Simulation summary

r2SCAN-D4//rev-vdW-DF2 gives solid Al2(OSiMe3)2Cl4 (molecular crystal, sp. gr. P21/c, Z(primitive) = 2) (remark: the same calculation in rev-vdW-DF2 missed its lab check on differences between like compounds; melting and decomposition are ignored; this method overstates metal-organics' vapor pressures, on average over tenfold) a base-10 logarithm of the vapor pressure in Pa at 25 °C of 1.0, a base-10 logarithm of the vapor pressure in Pa at 50 °C of 2.3, a base-10 logarithm of the vapor pressure in Pa at 100 °C of 4.3, a base-10 logarithm of the vapor pressure in Pa at 150 °C of 5.8 and a sublimation point at 1 Torr of 319 K. transition-state theory on r2SCAN+rVV10 predicts that the reaction O-H* + Si(nPr)Cl3 → O-Si(nPr)Cl2* + HCl (first ligand exchange) on OH-covered a-SiO2 with 4.1 OH nm⁻² (surface supercell of 1.45 nm²) (remark: this method missed its lab check on barriers; a higher saddle may lie on the way; one patch of a glass that a learned potential made) has a log10 r (r in s⁻¹ per free site), from the gas phase at 1 Torr and 100 °C of -8.0, a log10 r (r in s⁻¹ per free site), from the gas phase at 1 Torr and 200 °C of -6.6, a log10 r (r in s⁻¹ per free site), from the gas phase at 1 Torr and 300 °C of -5.6, a log10 r (r in s⁻¹ per free site), from the gas phase at 1 Torr and 400 °C of -5.0, a log10(k/s⁻¹) from the adsorbed state at 100 °C of -5.1 and a log10(k/s⁻¹) from the adsorbed state at 200 °C of -1.6. r2SCAN ΔSCF predicts that an O atom (neighbours Ga at 1.79 Å (which has 4 O), Ga at 1.88 Å (3 O), Zn at 2.03 Å (6 O); 2.68 Å from the defect) at an O vacancy (charge 0; the missing O was bonded to 1 In and 2 Ga; nearest metals Ga at 1.2 Å, In at 1.9 Å, Ga at 2.1 Å, Ga at 3.3 Å and Zn at 3.4 Å) in amorphous InGaZnO_x (In/Ga/Zn molar ratio 2/1/2) (remark: not checked against measurements; a learned potential made the glass; it may ionize in a larger cell) has a ΔBE(O 1s) relative to the O mean in the defect-free film of 0.06 eV. r2SCAN+rVV10 gives an inhibitor layer of benzaldehyde (bound by benzaldehyde → C7H5O* + ½ H2) on clean Ru(0001) (lateral cell area 1.57 nm², 0.6 molecules per square nanometre) a mean O-Ru bond length to the surface of 2.10 Å, a mean C-Ru bond length to the surface of 2.27 Å, a mean Bader (QTAIM) charge of a molecule's largest adsorbed fragment of -0.90 e and a difference in cell dipole moment, inhibited minus uninhibited surface (positive if its positive end points outward) of 0.42 e Å.